First-principles data

According to transition-state theory on r²SCAN+rVV10, the reaction Ru(chd)(CO)3 → Ru(chd)(CO)2* + CO (Ru(chd)(CO)3 = tricarbonyl(1,3-cyclohexadiene)ruthenium) at a full inhibitor layer of trimethoxy(propyl)silane (bound by Si(nPr)(OMe)3 + H* → SiC5H13O2* + CH4O; 2.8 per nm²), less one molecule per cell, on amorphous SiO2 with 4.1 OH per nm² (1.45 nm² cell, gas at 10 Pa) (remark: not checked against measurements; an unconfirmed saddle; one patch of a glass that a learned potential made; the slab has a lower form; with estimated vibrations) has a k_B T² d ln k/dT for the reaction from the adsorbed state at 250 °C of 1.53 eV, a log10 A (s⁻¹), reaction from the adsorbed state, 250 °C of 12.6, a log10(k/s⁻¹) from the adsorbed state at 250 °C of -2.2, a log10 of the reverse rate constant in s⁻¹ at 250 °C of 11.3 and a log10 of the reaction probability per surface collision at 250 °C of -14.5.
At the transition-state theory on ωB97M-V//r²SCAN+rVV10 level, the reaction O-H* + HfCp2Me2 → O-Hf(C5H5)2Me* + CH4 (HfCp2Me2 = bis(cyclopentadienyl)dimethylhafnium) on β-Si₃N₄(0001) slab carrying 6.0 OH and 6.0 NH surface groups per nm² (surface cell area 1.50 nm², p = 10 Pa) (remark: r2SCAN+rVV10 missed its lab check on sticking probabilities; the slab has a lower form) shows a k_B T² d ln k/dT for the reaction from the adsorbed state at 250 °C of 0.53 eV, a log10(k/s⁻¹) from the adsorbed state at 250 °C of 6.9, a log10 of the reverse rate constant in s⁻¹ at 250 °C of -12.9 and a log10 of the reaction probability per surface collision at 250 °C of -4.5.
According to transition-state theory on rev-vdW-DF2//r²SCAN+rVV10, the reaction HfI4 → HfI3* + I* at a full inhibitor layer of butanal (bound by butanal → C4H7O* + ½ H2; 3.8 per nm²) on bare (0001) face of ruthenium (surface cell area 1.57 nm², p = 10 Pa) (remark: not checked against measurements; from a constrained structure, not a true saddle; the inhibitors move aside, over an unknown barrier; the rate leaves out the wait in a deeper state, so may be far too fast; the top may be a constrained point on the way into the layer; with estimated vibrations) has a k_B T² d ln k/dT for the reaction from the adsorbed state at 250 °C of 0.33 eV, a log10(k/s⁻¹) from the adsorbed state at 250 °C of 8.9, a log10 of the reverse rate constant in s⁻¹ at 250 °C of -7.0 and a log10 of the reaction probability per surface collision at 250 °C of -4.8.
At the transition-state theory on rev-vdW-DF2//r²SCAN+rVV10 level, the reaction Ru(tmm)(CO)3 → Ru(tmm)(CO)2* + CO (Ru(tmm)(CO)3 = tricarbonyl(trimethylenemethane)ruthenium) at a full inhibitor layer of (dimethylamino)trimethylsilane (bound by SiMe3(NMe2) + H* → SiC3H9* + C2H7N; 2.7 per nm²), less one molecule per cell, on amorphous Al₂O₃ with 7.2×10¹⁴ OH/cm² (surface cell area 1.11 nm², p = 10 Pa) (remark: not checked against measurements; one patch of a glass that a learned potential made; the slab has a lower form; with estimated vibrations) shows a k_B T² d ln k/dT for the reaction from the adsorbed state at 250 °C of 1.78 eV, a log10(k/s⁻¹) from the adsorbed state at 250 °C of -4.1, a log10 of the reverse rate constant in s⁻¹ at 250 °C of 12.0 and a log10 of the reaction probability per surface collision at 250 °C of -17.0.
According to transition-state theory on r²SCAN+rVV10, the reaction HfCp(NMe2)3 → Hf(C5H5)(NMe2)2* + NMe2* (HfCp(NMe2)3 = (cyclopentadienyl)tris(dimethylamido)hafnium) at a full inhibitor layer of benzotriazole (bound by benzotriazole → C6H4N3* + ½ H2; 4.7 per nm²) on bare (111) face of copper (surface cell area 1.48 nm², p = 10 Pa) (remark: not checked against measurements; a surface atom is drawn up, over an unknown barrier; from a constrained structure, not a true saddle; with estimated vibrations) has a k_B T² d ln k/dT for the reaction from the adsorbed state at 250 °C of 3.72 eV, a log10 A (s⁻¹), reaction from the adsorbed state, 250 °C of 9.8, a log10(k/s⁻¹) from the adsorbed state at 250 °C of -26.0 and a log10 of the reaction probability per surface collision at 250 °C of -40.0.
At the transition-state theory on rev-vdW-DF2//r²SCAN+rVV10 level, the reaction Zr(NMe2)4 → C8H23N4Zr* + H* (by C-H scission; Zr(NMe2)4 = tetrakis(dimethylamido)zirconium) at a full inhibitor layer of bis(dimethylamino)dimethylsilane (bound by SiMe2(NMe2)2 → SiC4H12N* + C2H6N*; 1.3 per nm²), less one molecule per cell, on bare W(110) (1.48 nm² cell, gas at 10 Pa) (remark: not checked against measurements; its electronic state is in doubt; with estimated vibrations) shows a k_B T² d ln k/dT for the reaction from the adsorbed state at 250 °C of 0.33 eV, a log10(k/s⁻¹) from the adsorbed state at 250 °C of 9.9, a log10 of the reverse rate constant in s⁻¹ at 250 °C of 3.7 and a log10 of the reaction probability per surface collision at 250 °C of 0.0.
At the transition-state theory on optB88-vdW//r²SCAN+rVV10 level, the reaction Hf(NMe2)4 → HfC8H24N4(H)* (in which the surface's O-H bond parts, with what it took from the surface in brackets; Hf(NMe2)4 = tetrakis(dimethylamido)hafnium) at a full inhibitor layer of trimethoxy(propyl)silane (bound by Si(nPr)(OMe)3 + H* → SiC5H13O2* + CH4O; 2.5 per nm²) on amorphous HfO₂ with 6.7×10¹⁴ OH/cm² (surface cell area 1.19 nm², p = 10 Pa) (remark: not checked against measurements; an unconfirmed saddle; one patch of a glass that a learned potential made; with estimated vibrations) shows a k_B T² d ln k/dT for the reaction from the adsorbed state at 250 °C of 1.16 eV, a log10(k/s⁻¹) from the adsorbed state at 250 °C of -1.3, a log10 of the reverse rate constant in s⁻¹ at 250 °C of 11.3 and a log10 of the forward rate per site in s⁻¹ at 250 °C, ignoring the reverse reaction of -8.6.
According to transition-state theory on rev-vdW-DF2//r²SCAN+rVV10, the reaction N-H* + MoO2Cl2 → N-MoOCl2(OH)* on TiN(111) capped with a complete NH layer in place of the next N layer (surface cell area 0.93 nm², p = 10 Pa) (remark: this method missed its lab check on sticking probabilities; crowded by its periodic images; the adsorbed molecule is an ion) has a k_B T² d ln k/dT for the reaction from the adsorbed state at 250 °C of 0.80 eV, a log10(k/s⁻¹) from the adsorbed state at 250 °C of 4.3 and a log10 of the forward rate per site in s⁻¹ at 250 °C, ignoring the reverse reaction of 0.3.